With harmonic transition-state theory on rev-vdW-DF2, we obtain for the reaction iPr-dad* → CH3CH(CH2)NCHCHNCH(CH3)CH3* + H* on Al-terminated NiAl(100) (iPr-dad: 1,4-diisopropyl-1,4-diazabutadiene) (remark: this method missed its lab check on barriers) a log10 k_f(200 °C) in s⁻¹ of -0.2, a log10 k_f(300 °C) in s⁻¹ of 2.1, a log10 k_f(400 °C) in s⁻¹ of 3.7, a log10 of the reverse reaction rate per site in s⁻¹ at unit coverages and 300 °C of -3.4 and a log10 of the reactive sticking coefficient at 300 °C of 0.0. With r2SCAN meta-GGA, we obtain for interstitial H near the interface of SiO2 on the polar faces of GaN (1.6 Å into the amorphous SiO2 from interface 1, the Ga face, (0001), of GaN against SiO2, bonded to 1 O at charge +1, bonded to 1 Ga at charge -1, Fermi level at the VBM of GaN, against H2 molecules) (remark: one site in one model; not checked against measurements) a ΔE_f, charge state +1 of -1.87 eV and a ΔE_f, charge state -1 of 1.76 eV. Calculations on Te_P-doped InAlP₂ (P-4m2) at 6.25% site fraction, 1.4×10²¹ Te/cm³ (ordered alloy, periodic array of neutral dopants, at the undoped r2SCAN lattice, no spin-orbit coupling) with TASK on r²SCAN geometries (remark: the same calculation in HSE06 missed its lab check; the sampled k-points may miss some valleys) yield an E_F − E_V of 2.763 eV, a m*_opt (electrons) of 0.461 m0 and a bare plasma frequency ω_p of 2.02 eV. With HSE06 ΔSCF on r²SCAN+rVV10 geometries, we obtain for an O atom (in a molecule with no bond to the surface; bonded to H and C; donating an H bond to O) of intact adsorbed tBuCOOH on (101) face of alpha-cristobalite SiO₂ with 2.4 O-bound trimethylsilyl groups and 2.4 OH groups per square nanometre (coverage 0.61 per nm²) (remark: not checked against measurements; one of several forms of this termination; at best metastable, as a reacted form is lower) a core-level O 1s binding-energy shift (relative to O bonded to H and C in gaseous tBuCOOH) of -1.36 eV. Calculations on the reaction O-Ti(NMe2)3* + O3 → O-Ti(NMe2)2(NMeCH2-OOOH)* (oxidant's insertion; following O-H* + Ti(NMe2)4 → O-Ti(NMe2)3* + HNMe2; the grafted Ti is bonded to one O of the surface) on hydroxylated anatase TiO₂(001) surface with a terminal OH density of 4.7 nm⁻² (1.28 nm² cell) with r²SCAN+rVV10 (remark: the starting surface has a lower form) yield a zero-point vibrational contribution to the energy of the activated complex, relative to the separated reactants of -0.07 eV and a ZPE correction to the reaction energy, separated reactants → product of 0.14 eV. Calculations on Li on Ga's site next to P on N's site in wurtzite GaN in P63mc (charge +1, spin 1/2, about C1 symmetry) with PBEsol on HSE06 geometries (remark: this charge is never the stable one) yield a net unpaired spin on all gallium atoms combined of 0.14 electrons, a net unpaired spin on all lithium atoms combined of 0.02 electrons, a net unpaired spin on all nitrogen atoms combined of 0.45 electrons and a net unpaired spin on all phosphorus atoms combined of 0.39 electrons. Calculations on the second intermediate in the aqueous cleavage of the Sn-O bond of Sn(OH)3-OSn(OH)3 (a cluster model of SnO2) by HF2⁻ (6 further explicit waters, etchant at 1 mol/L, a path on which the metal first binds the new group; at this point: with the bond whole and a new group other than water on the metal) with ωB97M-V/SMD//B3LYP-D4 yield a WBI of the Sn–O bond to the leaving group of 0.39, a partial charge on the central Sn from IAO population analysis of 2.01 e and an IAO atomic charge on the departing O atom of -0.87 e. Calculations on the band of the rock of GeH3 bonded to Ge (2 modes per cell) at the reacting site after the step Ge2H6(g) → Ge2H5* + H* (at the two atoms of one dimer (bare Ge and bare Ge)) on Si(001)-(2×1):H surface (termination intact outside the sites involved) (2.4 nm² cell) with rev-vdW-DF2 (remark: not checked against measurements; the product may have lower forms) yield an I_IR per cell (E ⊥ surface) of 7.1 km/mol.